Simulation summary

Formula  System  Method  Remark  Result
the reaction NH2* → NH* + H* on Ru(0001) precovered with 5.9 NH per nm²  1.02 nm² cell  harmonic transition-state theory on optB88-vdW//rev-vdW-DF2  the same calculation in rev-vdW-DF2 missed its lab check on clean surfaces' barriers; the layer rearranges into a lower form than its reference; counts from the reactant's rearranged layer  lg(k_fwd/s⁻¹) at 200 °C 4.0; lg(k_fwd/s⁻¹) at 300 °C 5.6; lg(k_fwd/s⁻¹) at 400 °C 6.7
the reaction CHOH* → CH* + OH* on Co/Si-terminated CoSi2(110)  -  harmonic transition-state theory on RPBE//rev-vdW-DF2  -  lg(k_fwd/s⁻¹) at 200 °C 4.3; lg(k_fwd/s⁻¹) at 300 °C 5.7; lg(k_fwd/s⁻¹) at 400 °C 6.8; log10 of the reverse reaction rate per site in s⁻¹ at unit coverages and 300 °C -4.7
reaction chain-C6* → CCCC* + C2* on Ni-terminated δ-Ni2Si(100) (axes b < a < c)  chain-C6: a chain of bare carbon atoms  harmonic transition-state theory on rev-vdW-DF2  this method missed its lab check on barriers  lg(k_fwd/s⁻¹) at 200 °C -2.9; lg(k_fwd/s⁻¹) at 300 °C -0.3; lg(k_fwd/s⁻¹) at 400 °C 1.5; log10 of the reverse reaction rate per site in s⁻¹ at unit coverages and 300 °C 3.5
ring-opening step cyclo[CCCH2CH2CH(O)CH]* -> CCH2CH2CH(O)CHC* on the W(110) surface  -  harmonic transition-state theory on RPBE//rev-vdW-DF2  -  lg(k_fwd/s⁻¹) at 200 °C 4.1; lg(k_fwd/s⁻¹) at 300 °C 5.7; lg(k_fwd/s⁻¹) at 400 °C 6.8; log10 of the reverse rate constant in s⁻¹ at 300 °C 2.7
the reaction NHNH* → NHN* + H* on Mo(321)  -  harmonic transition-state theory on r2SCAN+rVV10//rev-vdW-DF2  the same calculation in rev-vdW-DF2 missed its lab check on barriers  lg(k_fwd/s⁻¹) at 200 °C 2.8; lg(k_fwd/s⁻¹) at 300 °C 4.7; lg(k_fwd/s⁻¹) at 400 °C 6.0; log10 of the reverse reaction rate per site in s⁻¹ at unit coverages and 300 °C -0.9; log10 of the reaction probability per incident gas molecule at 300 °C 0.0
the reaction AlH(CH2CHCH2)* → Al(CH2CHCH2)* + H* on Al/Rh-terminated RhAl(110)  -  harmonic transition-state theory on RPBE//rev-vdW-DF2  -  lg(k_fwd/s⁻¹) at 200 °C 12.8; lg(k_fwd/s⁻¹) at 300 °C 12.9; lg(k_fwd/s⁻¹) at 400 °C 12.9; log10 of the reverse reaction rate per site in s⁻¹ at unit coverages and 300 °C 12.4
surface reaction SiHF_ads → SiH_ads + F_ads on single-crystal Rh(211)  -  harmonic transition-state theory on RPBE//rev-vdW-DF2  -  lg(k_fwd/s⁻¹) at 200 °C 0.5; lg(k_fwd/s⁻¹) at 300 °C 2.7; lg(k_fwd/s⁻¹) at 400 °C 4.2; log10 of the reverse reaction rate per site in s⁻¹ at unit coverages and 300 °C 3.8
decomposition of CHNH2* to CHNH* and H* on the Sc/Si-terminated (010) surface of ScSi indexed with c < a < b  -  harmonic transition-state theory on rev-vdW-DF2  this method missed its lab check on barriers  lg(k_fwd/s⁻¹) at 200 °C 7.3; lg(k_fwd/s⁻¹) at 300 °C 8.4; lg(k_fwd/s⁻¹) at 400 °C 9.2; log10 of the reverse reaction rate per site in s⁻¹ at unit coverages and 300 °C 0.2
surface reaction CH3CHCHC_ads → CH2CHCHC_ads + H_ads on single-crystal Ir(211)  -  harmonic transition-state theory on rev-vdW-DF2  this method missed its lab check on barriers  lg(k_fwd/s⁻¹) at 200 °C 7.7; lg(k_fwd/s⁻¹) at 300 °C 8.5; lg(k_fwd/s⁻¹) at 400 °C 9.1; log10 of the reverse reaction rate per site in s⁻¹ at unit coverages and 300 °C 2.5
the reaction CHC* → C2* + H* on Si-terminated tetragonal WSi2(112)  -  harmonic transition-state theory on RPBE//rev-vdW-DF2  a much lower path may exist  lg(k_fwd/s⁻¹) at 200 °C -4.8; lg(k_fwd/s⁻¹) at 300 °C -1.5; lg(k_fwd/s⁻¹) at 400 °C 0.7; log10 of the reverse reaction rate per site in s⁻¹ at unit coverages and 300 °C 6.0
the reaction SiH2Cl* → SiHCl* + H* on Si-terminated TiSi(210) (axes b < c < a)  -  harmonic transition-state theory on rev-vdW-DF2  this method missed its lab check on barriers  lg(k_fwd/s⁻¹) at 200 °C 10.3; lg(k_fwd/s⁻¹) at 300 °C 10.8; lg(k_fwd/s⁻¹) at 400 °C 11.2; log10 of the reverse reaction rate per site in s⁻¹ at unit coverages and 300 °C 11.3
elementary step MoO2Br2* → MoOBr2* + O* on β-Mo2N(001) (Mo/N termination)  -  harmonic transition-state theory on r2SCAN+rVV10//rev-vdW-DF2  the same calculation in rev-vdW-DF2 missed its lab check on barriers; it probably has a faster way to split; further bonds break past the saddle  lg(k_fwd/s⁻¹) at 200 °C -3.8; lg(k_fwd/s⁻¹) at 300 °C -0.8; lg(k_fwd/s⁻¹) at 400 °C 1.4; log10 of the reverse reaction rate per site in s⁻¹ at unit coverages and 300 °C 10.9; log10 of the reaction probability per incident gas molecule at 300 °C 0.0